| Formula | Space group | Functional | Enthalpy of formation [eV atom⁻¹] | measured |
|---|---|---|---|---|
| Mg₂PoTe | I-42d, no. 122 | r2SCAN+rVV10 | -0.88 | - |
| Heusler LuPd2Pb | Fm-3m | r2SCAN | -0.72 | - |
| MoRuLiO₆ | R3, no. 146 | r2SCAN | -1.68 | - |
| VBr₂ | Pnnm, no. 58 | r2SCAN+U | -1.14 | VBr2 (P-3m1): formation enthalpy = -87.3 kcal/mol (298 K) |
| Mg2SiS4 | Fd-3m | r2SCAN | -1.19 | - |
| H₂SCl₂O₄ | Cm, no. 8 | PBE+D3 | -0.83 | - |
| Bi₇Au₂U | C2/m, no. 12 | r2SCAN | -0.11 | - |
| HgLu₂Te₄ | P2/m, no. 10 | r2SCAN+rVV10 | -1.05 | - |